## baddeleyite-type hafnium(IV) oxide, indium–lanthanum complex (In_{Hf}–La_{Hf}), charge -1, spin 1/2, about C1 symmetry, nucleus: Hf with 7 O at 2.05 to 2.21 Å, 2.18 Å from the atom with the most spin
DD-PBE0 on HSE06 geometries results
remark: this charge is never the stable one; the isotropic part lacks core polarization
isotropic ¹⁷⁷Hf hyperfine coupling a: -8.75 MHz
axial ¹⁷⁷Hf hyperfine coupling b (A∥ = a + 2b): -0.43 MHz